First-principles data

crystal, symmetry, system, experiment, method, remark, magnetization M [Bohr magnetons per atom]
TiPt2Se4Te2, P-3m1, -2% uniaxial strain along [11-20], -, rVV10, -, 0.0
MnRu3Ga2, "P-3m1, No. 164", cell parameters taken from MnNi3Ga2, -, HSE06, -, 0.4
Y6Al2CrN3, "C2/m, No. 12", -, -, PBEsol, not the ground state, 0.3
gupeiite (triiron silicide), -, [110] axis strained uniaxially by -3.6%, "unstrained Fe3Si (D0_3, Fm-3m): saturation moment per atom = 1.27 μB (6.5 K, bulk, prepared at 800 C)", rMS-RPBEl, -, 1.3
MnCoNiCd, "F-43m, No. 216", -, -, HSE06, -, 1.6
VNiPt2, P4/mmm, -, -, optB88-vdW, -, 0.3
W3Mn, "Cmmm, No. 65", -, -, HSE06, -, 0.8
MnCo2Zn4, "R-3m, No. 166", -, -, LDA, -, 0.6
Mg2VI6, "P-31m, No. 162", -, -, DSH, -, 0.3
Co7Ag, Fm-3m, -, -, r2SCAN+rVV10, -, 1.6
MnCo3Ga4, P4/mmm, +3% uniaxial strain along [001], -, r2SCAN, -, 0.6
CePdBi, "P6_3/mmc, No. 194", -, -, r2SCAN, -, 0.3
hcp nickel, -, -, Ni (Fm-3m): saturation moment per atom = 0.616 μB (near 0 K), HSE06, "doubtful: the run may have ended in a false, metastable or unconverged electronic or spin state", 0.9
Mg8Ir2MnCu, "P422, No. 89", -, -, HSE06, not the ground state, 0.4
TaV2MoO6, "R3, No. 146", -, -, PBEsol, doubtful: it relaxed to a cell whose proportions differ from the given one's by over 8%, 0.3
MnPd2O6, P-31m, -, -, HSE06, -, 0.3